Computed values

Task: estimate the r2SCAN result for ordered In0.5Al0.5Sb [P-4m2, no. 115] (+2% equibiaxial strain in (001)).
Answer: cell volume per atom 32.8 Å3/atom

Q: What does PET-MAD-S 1.6+D3(BJ) (machine-learned potential) give for Bi6S2Se2Te5 [C2/m, no. 12]?
A: The cell volume per atom is 32.0 Å3/atom.

Q: What does PET-MAD-S 1.6 (machine-learned potential) give for KRhS2 [R-3m, no. 166]?
A: The cell volume per atom is 19.9 Å3/atom.

Task: estimate the r2SCAN result for ordered AgAlSe0.5S1.5 [C2, no. 5].
Answer: cell volume per atom 22.0 Å3/atom